First-principles data

Q: What does HSE12 give for tetragonal Ga2CuTa (P4/mmm)?
A: The volume per atom is 14.6 Å³ per atom.

Task: estimate the r2SCAN result for tetragonal In3Au12Fe (P4/mmm).
Answer: volume per atom 18.0 Å³ per atom

Task: estimate the PET-OMat-S+D3(BJ) (machine-learned potential) result for trigonal Li2TeCl6 (P-31m) (P-31m ordering, 33% unlike pairs).
Answer: volume per atom 21.1 Å³ per atom

Q: What does PBEsol give for trigonal ZnScCsF6 (P312)?
A: The volume per atom is 18.4 Å³ per atom.

Task: estimate the r2SCAN result for monoclinic Ni2Pt3Ti5Ge5 (C2) (under an applied pressure of 10 GPa).
Answer: volume per atom 15.6 Å³ per atom

Task: estimate the PET-OMat-S (machine-learned potential) result for tetragonal Ag2BaGeSi (I4mm).
Answer: volume per atom 22.8 Å³ per atom

Task: estimate the mBEEF result for trigonal Au2ScYSi2 (P3m1).
Answer: volume per atom 18.9 Å³ per atom

Task: estimate the MACE-MPA-0 (machine-learned potential) result for monoclinic Ga2CaSr2As4 (C2/m).
Answer: volume per atom 25.7 Å³ per atom

Q: What does PBEsol give for Zr2MnSi2 (C2/m)?
A: The volume per atom is 15.9 Å³ per atom.

Q: What does HSE06 give for rhombohedral In2YNaCl6 (R3)?
A: The volume per atom is 30.5 Å³ per atom.

Q: What does rVV10 give for triclinic C6Br8O4 (P-1) (under an applied pressure of 3 GPa)?
A: The volume per atom is 18.2 Å³ per atom.

Q: What does PBEsol give for Ni4V2Ge5 (Ibam) (-1% uniaxial strain along [100])?
A: The volume per atom is 13.3 Å³ per atom.